Simulation summary

[Zn(C2H4NO2)(H2O)4]⁺(aq), octahedral, singlet, ligand bound by 1 O on N and 1 carbonyl O, protonated at amide N; ligand, in any protonation state: acetohydroxamate by B3LYP-D4/C-PCM with 12 explicit outer waters → mean bond length from Zn to the ligand's O on N 2.093 Å, mean bond length from Zn to the ligand's carbonyl O 2.119 Å, average zinc–water bond length 2.155 Å, total number of HBs donated to the outer solvating waters 9, total number of HBs accepted from the outer solvating waters 6